DFT results

LuBi17Sc6O36 in P1 was studied in r2SCANh, where its theoretical electronic band gap equals 3.5 eV.
Ca6SiO8 in Fm-3m was studied in DFT (r2SCAN), where its theoretical electronic band gap equals 3.2 eV.
Pb2As2O5 in P21/c was studied in DD-r2SCANH with spin-orbit coupling, where its theoretical electronic band gap equals 4.5 eV.
MgZnGa in Pnma was studied in DFT (r2SCAN), where its theoretical electronic band gap equals 0.0 eV.
As2TeSe2 in C2/m was studied in DD-r2SCANH with spin-orbit coupling, where its theoretical electronic band gap equals 0.8 eV. Experiment gives As2TeSe2 (amorphous) an optical gap of 1.0 eV (298 K, photon energy where absorption coefficient is about 8 cm-1, optical transmission).
Within DD-r2SCANH with spin-orbit coupling, LiCuIn2Te4 in I-4 is found to have a theoretical electronic band gap of 1.4 eV.
Within hybrid DFT (HSE06), Ba13Nb14O42 in P-1 is found to have a theoretical electronic band gap of 0.0 eV.
Within DFT (r2SCAN), MgFe7Co24 in Pm-3m is found to have a theoretical electronic band gap of 0.0 eV.